Simulation summary

PbHg2SeTe2 [Imm2], on the lattice of PbCd2SeTe2 | PW91 (remark: doubtful) | hole mass (harmonic mean over directions): 0.290 m_e
BaSrHf2O6 [R3m] | DFT (PBEsol) | electron effective mass: 0.46 electron masses